Computed values

- HfZr3Pd2 (P4mm): r²SCAN shear modulus μ 52 GPa, Young's modulus (Y) 139 GPa
- tetragonal ZnGa$_{2}$Se$_{2}$S$_{2}$ (P$\bar{4}$2m): r²SCAN+rVV10 shear modulus μ 30 GPa, Young's modulus (Y) 77 GPa